{"compound": "cleavage of HCHO* into CH2* and O* on the (0001) face of ruthenium predosed with 3.1 Me-amd per square nanometre", "system": "1.59 nm² cell, Me-amd: N,N'-dimethylacetamidinate", "method": "optB88-vdW//rev-vdW-DF2", "remark": "the same calculation in rev-vdW-DF2 missed its lab check on clean surfaces' barriers; the clean surface's cell may differ in width", "ETS(covered) − ETS(clean), both relative to the gas phase [eV]": 0.24}